PBEsol on HSE06 geometries gives a hydrogen–titanium defect pair (H_i–Ti_Si) in 4H-SiC in P63mc, No. 186 (4H polytype, charge 0, spin 1/2, on the quasi-cubic site of Si, about Cs symmetry, nucleus: Ti with 1 H at 1.78 Å and 5 C at 1.98 to 2.55 Å, part of the defect and with the most spin) (remark: transition-metal guests' couplings missed their lab check; this charge is never the stable one; much of the isotropic part may be the PAW potential's error; the orbital term is left out, and may be large) an isotropic HFCC of titanium-47 of 25.5 MHz.
LAK on r2SCAN geometries predicts that an O atom (bonded to 1 Ga and 3 Zn at 1.85 to 2.11 Å) in amorphous Ga-Zn oxide (Ga:Zn = 1:1) (defect-free, quenched sample 5) (remark: such values missed their lab check; a learned potential made the glass) has a ¹⁷O C_Q of 2.39 MHz.
r2SCAN + T-matrix and Boltzmann transport gives a substitutional gadolinium impurity at the gallium site (Gd_Ga) in β-Ga2O3 (neutral defects on octahedrally coordinated Ga sites at 1×10²⁰ cm⁻³, orientation-averaged) (remark: this method missed its lab check) a lattice thermal conductivity at room temperature with defect scattering from the mass difference only of 16.6 W/m·K and a lattice thermal conductivity κL at room temperature including only the force-constant perturbation of the defect of 14.8 W/m·K.
a mean-field microkinetic model on r2SCAN+rVV10//rev-vdW-DF2 (worse than guessing on published processes) predicts that Mo grown on Mo(111) by thermal ALD from bis(ethylbenzene)molybdenum followed by O3 and then H2 (doses: 10 Pa for 2 s then 100 Pa for 10 s then 100 Pa for 10 s, with 5 s purges, PhEt: ethylbenzene) (remark: this model missed its lab check; the precursor already loosens a ligand as it lands; the model has no sink for the precursor's carbon, so any that stays limits growth; saturation is unsure, as dense layers rebuild the surface; no growth of Mo, with solid MoO2 favoured; that may be false, as this functional puts deposition too far uphill; the precursor alone deposits more if its residues can form a compound) has a net Mo atom uptake per ALD cycle at 100 °C of 0.00 atoms/nm².
HSE06 on r2SCAN geometries predicts that an O vacancy with one H 3.2 Å away (charge 0; as H on metal; the missing O was bonded to 2 Ga and 1 Zn; the metals nearest to the vacant site are Ga at 1.8 Å, In at 1.9 Å, Zn at 1.9 Å, Ga at 3.2 Å and Ga at 3.3 Å) in amorphous In-Ga-Zn oxide (In:Ga:Zn = 2:1:1) (remark: not checked against measurements; a learned potential made the glass; this form is never the stable one in HSE06) has an overall ESR hyperfine broadening from In, Ga and H nuclei (standard deviation σ) of 107.6 mT, a second-moment width √M2 of the full In, Ga and H ESR hyperfine envelope omitting the nucleus with the largest share of M2 of 67.2 mT and a spin participation ratio (as a fraction of a cell of about 170 atoms) of 0.041.
PBEsol ΔSCF on r2SCAN geometries gives an O atom (bonded to 3 Al at 1.87 to 1.93 Å and 1 Ti at 2.20 Å; bonded to the added Al; 2.1 Å into the amorphous Al2O3 from the electrode's outer plane) at Al on N's site (2.1 Å into the amorphous Al2O3 from the electrode's outer plane) in a stack of metal-insulator-metal stack (amorphous Al2O3, TiN(001) electrodes, O excess of 5.2 atoms/nm²) (remark: atoms' shifts narrowly missed their lab check; one small model of the interface; the stack has a lower, rebuilt form; includes a wider rearrangement of the stack; atoms move off their sites) a defect-induced shift in the O 1s binding energy of the same atom of 2.21 eV, an O 1s chemical shift due to initial-state effects, relative to the same atom in the defect-free system of 2.63 eV and a contribution of final-state screening to the oxygen 1s XPS shift compared with the same atom without the defect of -0.42 eV.
rev-vdW-DF2 predicts that CH3CCCHCCHCH adsorbed on Co/Si-terminated CoSi2(110) has a shortest C-Si distance (adsorbate C, surface Si) of 1.87 Å, a shortest C-Co distance (adsorbate C, surface Co) of 1.81 Å and a largest C-C bond length inside the adsorbate of 1.47 Å.
r2SCAN+rVV10 on rev-vdW-DF2 geometries predicts that an ordered monolayer of the amine C12H27N (R-NH2 → RNH2*, R = dodecyl) on clean Rh(111) single-crystal surface (areal density 4.02 nm⁻², 1-molecule supercell) (remark: not checked against measurements) has an energy change per molecule on reaction of the gas with the uncoated surface (negative if energy is released) of -2.26 eV and a WF of the uncoated surface of 5.24 eV.
DD-PBE0 on HSE06 geometries gives Si on Hf's site next to Si on Hf's site in HfZrO4 in Pc (polar orthorhombic phase, Hf and Zr in alternate (001) planes, charge -1, spin 1/2, about C1 symmetry, nucleus: Si with 4 O at 1.66 to 1.70 Å, part of the defect, 3.55 Å from the atom with the most spin) (remark: this charge is never the stable one; the isotropic part lacks core polarization) a Fermi-contact hyperfine coupling a for silicon-29 of 0.38 MHz and a b(²⁹Si) (A∥ = a + 2b) of -0.29 MHz.
LAK on r2SCAN geometries predicts that β-Ga2O3 (space group C2/m) doped with 3.2×10²¹ cm⁻³ Mn (8.33% substitution on the Ga sublattice) (periodically repeated neutral dopants, site with 6 O neighbors and point symmetry m, r2SCAN lattice constants of the pristine host, no SOC) (remark: not checked against measurements; another form is close in energy, and other methods may prefer it) has a Mn share of the CB edge of 2.2 % and an Ec(minority spin) − Ec(majority spin) of 0.028 eV.
DFT (r2SCAN) predicts that N diffusion along the Rh(111)/O-terminated α-quartz SiO2(0001) coincidence interface (13:4 lattice match, 13.9° rotation, strains of -1.5% and -1.5% in SiO2) (remark: this method missed its lab check; an idealized interface; some host atoms leave their sites in the lowest form) has a ΔE for moving the solute from its most stable bulk Rh site to the segregation site (negative = downhill) of -1.10 eV.
r2SCAN with semicore states gives an O atom (bonded to 2 In and 2 Ga at 1.99 to 2.48 Å) in amorphous InGaO_x (In/Ga = 2/1) (defect-free, melt-quenched sample 8) (remark: such values missed their lab check; a learned potential made the glass) a ¹⁷O C_Q of 2.37 MHz.